DFT results

- rhombohedral Cu1 Ga2 La1 Pt4 in R-3m, No. 166, silicon-for-gallium substitution, 1 in 8: HSE06 substitutional energy -0.10 eV
- monoclinic Hf3 Pt1 Se8 in C2/m, No. 12, sheet, 1 layer: r²SCAN+D3(BJ)-ATM CBM depth below vacuum 4.80 eV